With LAK on r2SCAN geometries, we obtain for a Ga atom (bonded to 5 O; 2.57 Å from the defect) at interstitial H (charge +1; as a hydroxyl; nearest metals Ga at 2.5 Å, Ga at 2.6 Å, Ga at 2.6 Å, In at 2.8 Å and In at 2.9 Å) in amorphous In-Ga oxide (In:Ga = 2:1) (remark: such values missed their lab check; a learned potential made the glass) a C_Q(⁷¹Ga) of -5.1 MHz. Calculations on an In atom (bonded to 6 O; 3.72 Å from the defect) at an O vacancy (charge +2; the missing O was bonded to 3 In and 1 Zn; nearest metals Zn at 2.1 Å, In at 2.4 Å, In at 2.7 Å, In at 2.8 Å and Ga at 3.2 Å) in amorphous In-Ga-Zn oxide (In:Ga:Zn = 4:1:1) with r²SCAN (remark: not checked against measurements; a learned potential made the glass; includes a lasting rearrangement of the glass; without the cell's charged background, about 0.2 eV higher per unit of positive charge; with the core hole its sign may differ) yield an initial-state contribution to the In 1s binding energy shift from the average over In atoms in the defect-free film of 0.10 eV and an initial-state contribution to the In 1s binding energy shift, referenced to the same atom with no defect present of -0.12 eV. With RPBE at r2SCAN's lattice, we obtain for the Va_O–Si_Hf complex in monoclinic HfO2 (charge 0, at a 3-fold site of O, C1 symmetry, atom: the defect's Si, with 3 O as neighbours) a highest local vibrational mode (LVM) frequency with only this atom allowed to move of 450 cm-1. With HSE06 on r2SCAN geometries, we obtain for an O atom (bonded to 3 In; 3.20 Å from the defect) at an O vacancy (charge +2; the missing O was bonded to 3 In; nearest metals In at 2.1 Å, In at 2.3 Å, In at 2.5 Å, In at 2.9 Å and In at 3.4 Å) in a-In–Ga–Zn–O with cation ratio In:Ga:Zn = 10:1:1 (remark: such values missed their lab check; a learned potential made the glass) a NQCC C_Q for ¹⁷O of 6.09 MHz. Calculations on H⁺ elimination from WH2Cl⁺ in vacuum to yield WHCl with ωB97M-V//ωB97X-D3(BJ) (remark: not checked against measurements) yield an energy change on dissociation at 0 K of 8.01 eV. With r2SCAN+rVV10, we obtain for an O atom (bonded to O, and to Co of the surface) of intact adsorbed O2 on clean Co(0001) surface (adsorbed at an areal density of 1.19/nm²) (remark: at best metastable, as a reacted form is lower) an O–O bond length of 1.49 Å, an interatomic distance of the O-Co bond (adsorbate to substrate) of 1.78 Å and a Δz above the uppermost heavy atom of the adsorbate-free surface of 1.9 Å. Calculations on the initial uptake of HfI4 after the inhibitor aniline (100 Pa; a full layer wherever it stays) on clean W(110) vs. a-Si3N4, σ(NH2) = 4.3 nm⁻², σ(NH) = 4.3 nm⁻² (precursor partial pressure 10 Pa) with transition-state theory on r2SCAN+rVV10 (no better than guessing on published processes) (remark: this method missed its lab check on sticking probabilities; first steps on ideal surfaces, not a film's selectivity; one patch of a glass that a learned potential made; the slab has a lower form; this approach missed its lab check on selectivity; uptake on Si3N4 may be too high; uptake on W(110) may be too high) yield a lg of the substrate-to-substrate uptake rate ratio, W(110) divided by Si3N4, T = 150 °C of 0.0, a lg of the substrate-to-substrate uptake rate ratio, W(110) divided by Si3N4, T = 250 °C of 0.0 and a lg of the substrate-to-substrate uptake rate ratio, W(110) divided by Si3N4, T = 350 °C of 0.0. With r2SCAN+rVV10, we obtain for the band of the O-H stretch of OH bonded to Ga (one mode per cell) at the reacting site after the step H2O(g) → OH* + H* (at an adatom and the nearest rest atom (bare Ga and bare Ga)) on clean GaN(0001)-2×2 with Ga adatoms (1.0 nm² per periodic cell) (remark: not checked against measurements; the product may have lower forms) an I_IR per cell (E ⊥ surface) of 0.7 km/mol. Calculations on CCCCO/Ru(10-11) with rev-vdW-DF2 yield a nearest surface Ru distance from adsorbate C of 2.06 Å, a longest C–C bond in the adsorbed species of 1.45 Å and an intra-adsorbate C–O bond length of 1.21 Å. Calculations on the V_O+H complex in a-InZnO with In:Zn = 1:5 (Zn–H–Zn bridge in charge state +1, bonds of 1.67 and 1.69 Å, min. H···O separation 2.57 Å) with r²SCAN (remark: a learned potential made the glass; this method's wavenumbers just missed their lab check) yield a maximum harmonic vibrational wavenumber of H of 1493 cm-1 and a net charge on H by Bader partitioning of -0.43 e. Calculations on a (11-21) slab of TaSi2 (space group P6_422, No. 181) (outer planes as cut: Si/TaSi/TaSi2/TaSi at depths of 0.0/0.1/0.4/0.8 Å) with optB88-vdW//rev-vdW-DF2 (remark: not checked against measurements) yield a surface energy of 2.00 J m-2. Calculations on the point defect Ga_Ti in rutile (TiO2) (charge 0, spin 1/2, about C1 symmetry, nucleus: Ga with 6 O at 1.93 to 2.04 Å, part of the defect, 2.04 Å from the atom with the most spin) with HSE (remark: the isotropic part lacks core polarization) yield a ⁶⁹Ga A-tensor eigenvalue of least magnitude of -53.2 MHz, a middle principal value of A(⁶⁹Ga) by magnitude of -53.4 MHz and a largest-magnitude principal value of the ⁶⁹Ga hyperfine tensor of -55.6 MHz. With HSE06 + transition-state theory with a kT/h prefactor, we obtain for a Si dangling bond (backed by three Si, a centre of the Pb family) near the interface of SiO2/Si0.75Ge0.25(110) interface with the Si0.75Ge0.25 strained to Si (0.9 Å into the Si0.75Ge0.25 from interface 1, total charge 0, reaction: Si• + H2O → Si-OH + H) (remark: one path at one site in one model; the bonds that change differ from those named; the released atom ends up bonded, not free; not checked against measurements) a zero-point-corrected log10 of the reverse reaction rate in s⁻¹ at 125 °C of 4.9 and a zero-point-corrected log10 of the reverse reaction rate in s⁻¹ at 400 °C of 8.4. With r²SCAN, we obtain for an O atom (bonded to 2 Ga and 2 Zn at 1.93 to 2.16 Å) in a-InGaZnO4 model prepared by cooling at 3 K/ps (sample 2, generated by quenching, no defect introduced) (remark: such values missed their lab check; a learned potential made the glass) a NQCC C_Q for ¹⁷O of 3.37 MHz and an asymmetry η_Q of the quadrupole coupling tensor of 0.44. With HSE06 on r2SCAN geometries, we obtain for an O atom (bonded to 1 Ga and 2 Zn; 2.43 Å from the defect) at an O vacancy holding one H (charge -1; as H on metal; the missing O was bonded to 1 In, 2 Ga and 1 Zn; nearest metals Ga at 1.6 Å, In at 1.8 Å, Ga at 2.1 Å, Zn at 2.6 Å and Zn at 3.6 Å) in a-In–Ga–Zn–O with cation ratio In:Ga:Zn = 1:2:1 (remark: such values missed their lab check; a learned potential made the glass; metals trap two of the electrons, and in HSE06 such forms are almost never as stable as charge +1) a NQCC C_Q for ¹⁷O of 4.47 MHz. Calculations on NiAl (space group Pm-3m, No. 221) (shear plane (110), shear direction [1-11], remaining stresses zero) with GGA-PBEsol yield a τ_true at shear strain γ = 21% of 7.43 GPa, a τ_true at shear strain γ = 24.5% of 8.25 GPa, a τ_true at shear strain γ = 28% of 8.86 GPa, a τ_true at shear strain γ = 29.8% of 9.14 GPa, a τ_true at shear strain γ = 31.5% of 9.13 GPa and a τ_true at shear strain γ = 33.9% of 9.25 GPa.